DFT results

Formula & Space group & System & Method & Electron work function [eV] \\
\hline
Y₄AsTe₃ & I4/mmm, no. 139 & (100) surface, 6.0 Å film & DFT (r2SCAN) & 3.2 \\
Au₂Ag₃Cu₂ & Cmmm, no. 65 & (110) surface, 12.0 Å film & HSE03 & 4.4 \\